First-principles data

Within harmonic transition-state theory on rev-vdW-DF2, the dissociation of adsorbed Si2H6 into adsorbed SiH3SiH2 and H on F-precovered Ru(0001) (11.8 F atoms per nm²) (slab area 1.02 × 10⁻¹⁴ cm² per cell) (remark: this method missed its lab check on clean surfaces' barriers; the barrier may be too high, as the path starts above the reactants' lowest state; any barrier to entering the layer is left out; an earlier saddle may be higher) is found to have a log10 of the reaction probability per collision from the gas (300 °C, if the layer doesn't block it) of 0.0. Within harmonic transition-state theory on optB88-vdW//rev-vdW-DF2, the reaction AlH3(N(CH3)3)* → AlH2(N(CH3)3)* + H* on Mo(110) precovered with 8.0 Cl per nm² (1.12 nm² cell) (remark: the same calculation in rev-vdW-DF2 missed its lab check on clean surfaces' barriers; the barrier may be too high, as the path starts above the reactants' lowest state; the saddle has no imaginary mode on a rigid slab; the layer rearranges into a higher form than its reference, and a lower one may exist; may be too fast, as any rise to the separated fragments isn't counted) is found to have a log10 of the reaction probability per collision from the gas (300 °C, if the layer doesn't block it) of 0.0.